Computed values

We ran r2SCAN+rVV10 on NEt3 adsorbed on amorphous HfO2 with 6.7 OH per nm² (coverage 0.84 per nm², intact) (remark: one small patch, and a learned potential made the glass) and found that its deformation energy of the surface is 0.23 eV, its adsorbate deformation energy is 0.22 eV, its ΔE_int of the deformed adsorbate and slab is -1.56 eV and its change in nonlocal dispersion energy on adsorption is -0.68 eV.